Calculated properties

Ba3 N2 O3 W1 in Cc; r2SCAN+rVV10; calculated minimum direct band gap: 2.84 eV
Tb3As2S in Immm; DFT-r2SCAN; G: 60 GPa; E: 147 GPa